Computed values

compound & system & functional & remark & result \\
\hline
Si2Cl6 on the 2×1 reconstructed Si(100) surface terminated by one H per dimer atom & intact molecule, surface coverage 0.85 nm^-2 & r2SCAN+rVV10 & - & E_def(surface) 0.01 eV; adsorbate preparation energy 0.08 eV; adsorbate-surface interaction energy E_int at the adsorbed geometry -0.55 eV; non-local dispersion part of the adsorption energy -0.43 eV \\
trisilylamine adsorbed on bare NiAl(110) & intact molecule, surface coverage 1.08 nm^-2 & r2SCAN+rVV10 & at best metastable, as a reacted form is lower in r2SCAN+rVV10 & E_def(surface) 0.00 eV; adsorbate preparation energy 0.07 eV; adsorbate-surface interaction energy E_int at the adsorbed geometry -0.59 eV; non-local dispersion part of the adsorption energy -0.39 eV \\
AlMe3 adsorbed on bare cubic TaN(100), distorted & coverage 0.65 per nm², intact & r2SCAN+rVV10 & the thin slab distorts; the surface is metastable, as it has a lower form & E_def(surface) 0.32 eV; adsorbate preparation energy 1.06 eV; adsorbate-surface interaction energy E_int at the adsorbed geometry -3.85 eV; non-local dispersion part of the adsorption energy -0.58 eV \\
SiH4 on β-Si3N4(0001) (6.0 Si-H/nm², 6.0 NH/nm²) & intact molecule, surface coverage 0.67 nm^-2 & r2SCAN+rVV10 & - & E_def(surface) 0.00 eV; adsorbate preparation energy 0.00 eV; adsorbate-surface interaction energy E_int at the adsorbed geometry -0.22 eV; non-local dispersion part of the adsorption energy -0.14 eV; change in zero-point energy upon adsorption 0.03 eV; highest harmonic wavenumber of the adsorbate 2245 cm-1 \\